{"compound": "Na15Ge4", "space_group": "I-43d", "method": "DFT (r2SCAN)", "volume [Å³/atom]": 26.2}
{"compound": "tetragonal InZn2Zr(1 1 1) slab", "space_group": "#123", "method": "RPBE", "adsorption energy of whole NH3 in RPBE [eV]": -0.75}
{"compound": "monoclinic Cu2GeSeTe3Zn", "space_group": "#8", "method": "hybrid DFT (HSE06)", "calculated band gap [eV]": 0.37}
{"compound": "tetragonal NiSn3Sr", "space_group": "#107", "method": "DFT (r2SCAN)", "bulk modulus [GPa]": 65}
{"compound": "K4UO5", "space_group": "P-1", "method": "DFT (r2SCAN)", "energy of formation [eV/atom]": -2.47}
{"compound": "tetragonal AgBHg2Se4", "space_group": "#121", "method": "hybrid DFT (HSE06)", "calculated band gap [eV]": 0.80}
{"compound": "MgCd2Se2S", "space_group": "Imm2", "method": "hybrid DFT (HSE06)", "calculated band gap [eV]": 2.24}
{"compound": "CrVO4-type O4PTl", "method": "r²SCAN+rVV10", "calculated band gap [eV]": 1.43}
{"compound": "triclinic La8O24SbSc7", "space_group": "#1", "system": "spin-restricted", "method": "hybrid DFT (HSE06)", "energy of formation [eV/atom]": -3.47}
{"compound": "CsHgHF6", "space_group": "Cm", "method": "hybrid DFT (HSE06)", "calculated least direct gap [eV]": 2.06}
{"compound": "orthorhombic HfSnTe4(0 1 0) slab", "space_group": "#36", "system": "against: InP", "method": "r²SCAN+rVV10", "semilocal ionisation energy [eV]": 4.49, "semilocal electron affinity [eV]": 4.14}
{"compound": "Ca4Ni3C5", "space_group": "C2/m", "method": "DFT (r2SCAN)", "bulk modulus [GPa]": 87}
{"compound": "tetragonal In3MgPd", "space_group": "#107", "method": "r²SCAN+rVV10", "calculated band gap [eV]": 0.00}
{"compound": "orthorhombic BrO4Sc3", "space_group": "#59", "method": "DFT (r2SCAN)", "energy of formation [eV/atom]": -3.41}
{"compound": "rhombohedral IrNaO2", "space_group": "#166", "method": "DFT (r2SCAN)", "energy of formation [eV/atom]": -1.15}
{"compound": "Cr4SiS8", "space_group": "F-43m", "method": "DFT (r2SCAN)", "elongation of the equilibrium shape": 1, "flatness of the equilibrium shape": 1, "mean surface energy of the equilibrium shape [J/m²]": 0.363, "formation energy of a 5 nm particle [eV per atom]": -0.871, "sphericity of the equilibrium shape": 0.82}
{"compound": "monoclinic MgP2", "space_group": "#15", "method": "the study of doping limits (r²SCAN, against HSE06's band edges)", "p-type doping limit above the valence-band top [eV]": -0.45}
{"compound": "rhombohedral O15Sc16(10-14) slab", "space_group": "#166", "method": "DFT (r2SCAN)", "adsorption energy of whole NH3 in r2SCAN [eV]": -1.16}
{"compound": "SrMg5Cu2", "space_group": "Immm", "method": "DFT (r2SCAN)", "volume [Å³/atom]": 22.6}
{"compound": "B2 ScCu", "space_group": "Pm-3m", "experimental value": "band gap 0 eV (CsCl type, a metal, no gap)", "method": "r²SCAN+rVV10", "calculated band gap [eV]": 0.00}
{"compound": "rhombohedral N12NbTa11(10-10) slab", "space_group": "#155", "method": "DFT (r2SCAN)", "work function [eV]": 4.70}
{"compound": "tetragonal Ba2HfS4", "space_group": "#139", "method": "hybrid DFT (HSE06)", "calculated band gap [eV]": 1.64}
{"compound": "stannite Cu2CdSiTe4", "space_group": "I-42m", "method": "optB86b-vdW", "volume [Å³/atom]": 28.1}
{"compound": "cubic AsRhSr", "space_group": "#198", "method": "DFT (r2SCAN)", "net moment [μB/atom]": 0.00}